PBEsol on HSE06 geometries predicts that As on Si's site next to C on O's site in α-quartz SiO2 (P3221) (charge 0, spin 1/2, about C1 symmetry, nucleus: Si with 4 O at 1.60 to 1.64 Å, 2.81 Å from the atom with the most spin) (remark: the isotropic part lacks core polarization) has an isotropic HFCC of ²⁹Si of -51.6 MHz and a b(²⁹Si) (A∥ = a + 2b) of -3.74 MHz.
r²SCAN predicts that an O atom (bonded to 1 In, 1 Ga and 2 Zn; 2.47 Å from the defect) at an O vacancy (charge +2; the missing O was bonded to 3 In and 1 Zn; nearest metals In at 2.1 Å, Zn at 2.2 Å, In at 2.4 Å, In at 2.9 Å and Ga at 3.0 Å) in glassy InGaZnO$_4$ (remark: not checked against measurements; a learned potential made the glass; without the cell's charged background, about 0.2 eV higher per unit of positive charge; with the core hole its sign may differ) has an initial-state ΔBE(O 1s) vs. the O mean in the defect-free film of 0.64 eV and an initial-state O 1s core-level shift (CLS) from the same atom's binding energy in the pristine structure of 0.55 eV.
RPBE//rev-vdW-DF2 gives the surface reaction SiH$_3$_ads → SiH$_2$_ads + H_ads on single-crystal Ru(0001) (remark: not checked against measurements) a reaction energy with each species adsorbed separately of -0.11 eV.